| compound | case | method | remark | binding energy (positive if bound) relative to 2 separate atoms of interstitial F 7.0 Å into the amorphous InGaZnO4 (Fermi level at the CBM of amorphous InGaZnO4) [eV] |
|---|---|---|---|---|
| single oxygen vacancy with 2 extra F near the amorphous SiO2/amorphous InGaZnO4 heterointerface (model 2) | at a depth of 3.2 Å in amorphous InGaZnO4 from interface 1 | HSE06 | one site in one model; includes a wider rearrangement of the stack; not checked against measurements | 2.75 |